{"formula": "aqueous [Fe(CH2N4)(OH)(H2O)4]²⁺", "case": "octahedral, sextet, ligand bound by 1 ring N, protonated at ring N; ligand, in any protonation state: tetrazolate", "xc": "B3LYP-D4/C-PCM with 12 explicit outer waters", "mean Fe–N_ring bond distance [angstrom]": 2.180, "mean Fe–OH bond distance [angstrom]": 1.869, "average Fe–Ow bond distance [angstrom]": 2.087, "number of solute–outer water hydrogen bonds with the solute as donor": 10, "number of hydrogen bonds donated to the solute by outer-shell water molecules": 3}
{"formula": "[Fe(C₂H₂N₃)(H₂O)₅]+ in aqueous media", "case": "octahedral, quintet, ligand bound by 1 ring N; ligand, in any protonation state: 1,2,4-triazole", "xc": "B3LYP-D4/C-PCM with 12 explicit outer waters", "mean Fe–N_ring bond distance [angstrom]": 2.114, "average Fe–Ow bond distance [angstrom]": 2.196, "number of solute–outer water hydrogen bonds with the solute as donor": 9, "number of hydrogen bonds donated to the solute by outer-shell water molecules": 7}